First-principles data

Q: What does r²SCAN give for the neutral Cu vacancy (V_Cu) in CuP3Si4 [Cm]?
A: The net moment change per monovacancy (ΔM_vac) is 0.00 μ_B.

Task: estimate the r²SCAN result for LaPd2 [Fd-3m].
Answer: rigidity modulus 32 GPa and tensile modulus 87 GPa

Task: estimate the an independent-particle absorption spectrum (r²SCAN, shifted to HSE06's gap) result for Ba2Cd3O5 [C2/m] (gap: HSE06, wavelength: 589, thickness: 500).
Answer: calculated offset of the absorption edge above Eg 0.68 eV, 589 nm refractive index 2.21 and birefringence value (Δn) at λ = 589 nm 0.042

Task: estimate the HSE06 result for MgZnGaS3Cl [P21/m].
Answer: calculated VBM–CBM gap 3.59 eV